First-principles data

According to r²SCAN+rVV10, tris(dimethylamino)(methyl)silane adsorbed on bare (100) face of TiN (1.16 nm² periodic slab model) has a change in the cell's dipole moment on adsorption (positive if its positive end points outward) of 0.65 e Å, a change in work function on adsorption of -1.03 eV, a zero-point correction to the adsorption energy of 0.11 eV and a harmonic entropy of adsorption (250 °C, 1 bar) of -253 J/(mol K).
At the r²SCAN+rVV10 level, isopropanol adsorbed on amorphous Al2O3 with 7.2 OH/nm² (1.11 nm² periodic slab model) (remark: one patch of a glass that a learned potential made; the slab has a lower form) shows a change in the cell's dipole moment on adsorption (positive if its positive end points outward) of 0.46 e Å, a zero-point correction to the adsorption energy of 0.07 eV and a harmonic entropy of adsorption (250 °C, 1 bar) of -172 J/(mol K).
At the r²SCAN+rVV10 level, SnCl4 adsorbed on a-Si2N2O surface with 1.7 NH2 nm⁻², 3.4 OH nm⁻² and 3.4 NH nm⁻² (1.18 nm² periodic slab model) (remark: one patch of a glass that a learned potential made; the slab has a lower form) shows a change in the cell's dipole moment on adsorption (positive if its positive end points outward) of -0.93 e Å, a zero-point correction to the adsorption energy of 0.10 eV and a harmonic entropy of adsorption (250 °C, 1 bar) of -200 J/(mol K).
At the r²SCAN+rVV10 level, H2O adsorbed on a full inhibitor layer of acetic acid (bound by AcOH → C2H3O2* + ½ H2; 6.7 per nm²) on Cu (111), bare (1.48 nm² periodic slab model) (remark: includes a rearrangement of the surface) shows a change in the cell's dipole moment on adsorption (positive if its positive end points outward) of 0.07 e Å, a change in work function on adsorption of -0.08 eV, a zero-point correction to the adsorption energy of 0.13 eV and a harmonic entropy of adsorption (250 °C, 1 bar) of -162 J/(mol K).
At the r²SCAN+rVV10 level, ethanol adsorbed on W (110), bare (1.13 nm² periodic slab model) shows a change in the cell's dipole moment on adsorption (positive if its positive end points outward) of 0.63 e Å, a change in work function on adsorption of -1.01 eV, a zero-point correction to the adsorption energy of 0.03 eV and a harmonic entropy of adsorption (250 °C, 1 bar) of -154 J/(mol K).
At the r²SCAN+rVV10 level, tricarbonyl(2,3-dimethylbutadiene)ruthenium adsorbed on H-terminated Si(100)-(2×1), one H per surface dimer atom (1.18 nm² periodic slab model) shows a change in the cell's dipole moment on adsorption (positive if its positive end points outward) of 0.18 e Å, a zero-point correction to the adsorption energy of 0.01 eV and a harmonic entropy of adsorption (250 °C, 1 bar) of -190 J/(mol K).
At the r²SCAN+rVV10 level, dicarbonyl(cyclopentadienyl)(ethyl)ruthenium adsorbed on Cu2O(100) surface bearing 5.6 bridging OH groups per nm², representing the native oxide of copper (1.43 nm² periodic slab model) shows a change in the cell's dipole moment on adsorption (positive if its positive end points outward) of 0.35 e Å, a zero-point correction to the adsorption energy of 0.03 eV and a harmonic entropy of adsorption (250 °C, 1 bar) of -187 J/(mol K).
According to r²SCAN+rVV10, 1-hexene adsorbed on amorphous SiO2 with 4.1 OH per nm² (1.45 nm² cell) (remark: one patch of a glass that a learned potential made; the slab has a lower form) has a change in the cell's dipole moment on adsorption (positive if its positive end points outward) of 0.17 e Å, a zero-point correction to the adsorption energy of 0.04 eV and a harmonic entropy of adsorption (250 °C, 1 bar) of -176 J/(mol K).
At the r²SCAN+rVV10 level, 3-hexyne adsorbed on β-Si3N4(0001) with 6.0 OH and 6.0 NH per nm² (1.50 nm² cell) (remark: the slab has a lower form) shows a change in the cell's dipole moment on adsorption (positive if its positive end points outward) of 0.43 e Å, a zero-point correction to the adsorption energy of 0.03 eV and a harmonic entropy of adsorption (250 °C, 1 bar) of -166 J/(mol K).
At the r²SCAN+rVV10 level, H2 adsorbed on surface product of Ru(tmm)(CO)3 + O-H* → O-Ru(CO)3(tmm·H)* on a-TiO2 with 4.1 OH sites per square nanometer (1.46 nm² periodic slab model) (remark: one patch of a glass that a learned potential made) shows a change in the cell's dipole moment on adsorption (positive if its positive end points outward) of -0.03 e Å, a zero-point correction to the adsorption energy of 0.09 eV and a harmonic entropy of adsorption (250 °C, 1 bar) of -91 J/(mol K).
At the r²SCAN+rVV10 level, H2O adsorbed on a full inhibitor layer of aniline (bound by aniline + OH* → C6H6N* + H2O; 2.7 per nm²) on amorphous MoO3 surface bearing 4.1 OH groups per square nanometer, a model of the native oxide on Mo metal (1.46 nm² periodic slab model) (remark: one patch of a glass that a learned potential made) shows a change in the cell's dipole moment on adsorption (positive if its positive end points outward) of 0.06 e Å, a zero-point correction to the adsorption energy of 0.11 eV and a harmonic entropy of adsorption (250 °C, 1 bar) of -150 J/(mol K).
At the r²SCAN+rVV10 level, (cyclopentadienyl)trimethoxohafnium adsorbed on (3 NH2 + 1 NH3) per 4 top Al atoms on AlN(0001) (1.00 nm² periodic slab model) (remark: the polar slab has an unscreened field) shows a change in the cell's dipole moment on adsorption (positive if its positive end points outward) of 0.23 e Å, a zero-point correction to the adsorption energy of 0.05 eV and a harmonic entropy of adsorption (250 °C, 1 bar) of -240 J/(mol K).